Calculated properties

[DFT-PBEsol] orthorhombic MnCo₅Tl₆ (Cmmm, no. 65): lattice parameter along the a axis = 4.452 angstrom, b-axis lattice constant = 13.62 angstrom, c-axis lattice parameter = 6.411 angstrom, theoretical density = 13.46 g/cm3, nearest-neighbor distance averaged over all atoms = 2.712 angstrom, minimum first-shell distance around Co = 2.669 angstrom
[DFT (r2SCAN)] tetragonal V₂Pt₃Zn (P4/mmm, no. 123), +0.8% biaxial strain in the (110) plane: lattice parameter along the a axis = 2.730 angstrom, c-axis lattice parameter = 11.45 angstrom, theoretical density = 14.65 g/cm3, nearest-neighbor distance averaged over all atoms = 2.682 angstrom, minimum first-shell distance around Zn = 2.724 angstrom, longest Zn bond length in the first coordination shell = 2.746 angstrom
[DFT (r2SCAN)] tetragonal In₅P₂AsSb₂ (I-4m2, no. 119): lattice parameter along the a axis = 4.394 angstrom, c-axis lattice parameter = 30.94 angstrom, theoretical density = 5.307 g/cm3, nearest-neighbor distance averaged over all atoms = 2.666 angstrom
[hybrid DFT (HSE06)] orthorhombic LaAuO₂ (Pnnm, no. 58), +0.5% biaxial strain in the (010) plane: lattice parameter along the a axis = 5.601 angstrom, b-axis lattice constant = 6.430 angstrom, c-axis lattice parameter = 3.828 angstrom, theoretical density = 8.862 g/cm3, nearest-neighbor distance averaged over all atoms = 2.116 angstrom, minimum first-shell distance around Au = 2.000 angstrom